DFT results

crystal, space group, theory, remark, energy of mixing from LaTa2Ir2 and LaNb2Ir2 in the I4/mmm structure [meV/atom]
La2Ta3NbIr4, C222, SCAN, doubtful: it includes the strain energy of another functional's geometry, 0.420